Simulation summary

At the r²SCAN+rVV10 level, the etch reaction GaF3(s) + 3 Hdmae(g) → Ga(dmae)3(g) + 3 HF(g) (dmae = 2-dimethylaminoethoxide) of GaF₃ (bulk) (space group R-3c) shows a net reaction energy per atom removed of 2.14 eV.
At the RPBE//r²SCAN+rVV10 level, the etch reaction Rh(s) + 3 Hacac(g) → Rh(acac)3(g) + 1.5 H2(g) of solid Rh (space group Fm-3m) (remark: only r2SCAN+rVV10 has a lab check's verdict) shows a net reaction energy per atom removed of 1.31 eV.
According to rev-vdW-DF2//r²SCAN+rVV10, the reaction Zn* + 2 F* + 2 PMe3(g) → Zn vacancy + ZnF2(PMe3)2(g) at a top Zn atom (originally bonded to 5 F) on ZnF₂(110) facet (1.65 nm² cell) (remark: not checked against measurements) has a net reaction energy per atom removed of 1.35 eV.
At the ωB97M-V//r²SCAN+rVV10 level, the reaction Sn* + 4 F* + 4 Htfac(g) → Sn vacancy + Sn(tfac)4(g) + 4 HF(g) (tfac = trifluoroacetylacetonate) at a top Sn atom (originally bonded to 5 O and 1 F) on fluorinated rutile SnO2(110), with 9.3 F per nm² (1.29 nm² cell) (remark: r2SCAN+rVV10 missed its lab check on which materials etch; sensitive to the slab's thickness; the last uptake includes an O atom's return to its site) shows a net reaction energy per atom removed of 5.69 eV.